{"compound": "first transition state in the aqueous cleavage of the Al-Sb bond of Al(OH)2(H2O)-SbH2 (a cluster model of AlSb) by acid hydrolysis with H3O⁺", "system": "3 further explicit waters, etchant at 1 mol/L, hydrolysis; at this point: Al-Sb breaks", "method": "ωB97M-V/SMD//B3LYP-D4", "Wiberg bond index of the Al–Sb bond to the leaving group": 0.23, "IAO atomic charge at the Al centre [e]": 1.56, "IAO charge on the leaving Sb [e]": -0.45}
{"compound": "the second intermediate in the aqueous cleavage of the Al-Sb bond of Al(OH)2(H2O)-SbH2 (a cluster model of AlSb) by HF", "system": "3 further explicit waters, etchant at 1 mol/L, a path on which the metal first binds the new group; at this point: with the bond broken and a new group other than water on the metal", "method": "ωB97M-V/SMD//B3LYP-D4", "Wiberg bond index of the Al–Sb bond to the leaving group": 0.04, "IAO atomic charge at the Al centre [e]": 1.65, "IAO charge on the leaving Sb [e]": -0.48, "Wiberg bond index (WBI) for the new Al-F bond": 0.58}